ordered Si₀.₅Ge₀.₂₅Sn₀.₂₅ (space group P3m1, No. 156), +2% equibiaxial strain in (0001), other strain components zero by GFN1-xTB (tight binding) => elastic strain energy 8.956 meV/atom, mean in-plane stress σ∥ (positive = tensile) 2.685 GPa
RbCuTiN2 (space group P-4m2), +3% uniaxial strain along [100] by PET-MAD-S 1.6 (machine-learned potential) => elastic strain energy 4.912 meV/atom, uniaxial stress (tension positive) 3.368 GPa
ordered PbS₀.₂Se₀.₈ (space group Immm, No. 71), +2.4% axial strain in the [001] direction by GFN1-xTB (tight binding) => elastic strain energy 2.849 meV/atom, uniaxial stress (tension positive) 1.562 GPa
MgCdPI (space group P3m1, No. 156), (0001) in-plane biaxial strain of +0.5% by PET-OMAD-S+D3(BJ) (machine-learned potential) => elastic strain energy 0.489 meV/atom, mean in-plane stress σ∥ (positive = tensile) 0.539 GPa
PtPdCo2Si4 (space group Pm), -2% uniaxial strain along [010] by DFT (PBEsol) (remark: doubtful: it includes the strain energy of another functional's geometry) => elastic strain energy 0.405 meV/atom
Ga₄TeSeS₂ (space group P3m1, No. 156), +2% axial strain in the [11̄00] direction by PET-OMAD-S+D3(BJ) (machine-learned potential) => elastic strain energy 2.307 meV/atom, uniaxial stress (tension positive) 1.634 GPa
perovskite-type rubidium niobate (space group Amm2, No. 38), (001) in-plane biaxial strain of -3% by DFT (PBEsol) => elastic strain energy 26.75 meV/atom, mean in-plane stress σ∥ (positive = tensile) -10.71 GPa
Ta₃CN₂ (space group Amm2, No. 38), +1.6% axial strain in the [100] direction by PET-OMat-S (machine-learned potential) => elastic strain energy 5.254 meV/atom, uniaxial stress (tension positive) 8.827 GPa
Si₂GeO₆ (space group C222, No. 21), (001) in-plane biaxial strain of -1.6% by rigid-ion Morse (force field) => elastic strain energy 3.159 meV/atom, mean in-plane stress σ∥ (positive = tensile) -2.138 GPa
ordered Ga₁.₅Al₀.₅O₃ (space group Cm, No. 8), uniaxially strained by +3.6% along [100], zero transverse strain by CHGNet 0.3.0 (machine-learned potential) => elastic strain energy 7.690 meV/atom, uniaxial stress (tension positive) 6.305 GPa
LuAuGe (space group P63mc), +1% uniaxial strain along [0001] by DFT (PBE) => elastic strain energy 0.636 meV/atom, uniaxial stress (tension positive) 1.053 GPa
wurtzite zinc oxide, (0001) in-plane biaxial strain of +1.5% by BLYP => elastic strain energy 3.340 meV/atom, mean in-plane stress σ∥ (positive = tensile) 3.116 GPa